Interstitial S in AgMg2InSe4 [Cm] was studied in r2SCAN+rVV10, against HSE06's band edges, where its acceptor level above the VBM equals 1.10 eV and its deepest defect energy level (above the VBM or below the CBM, whichever is closer) equals 0.06 eV.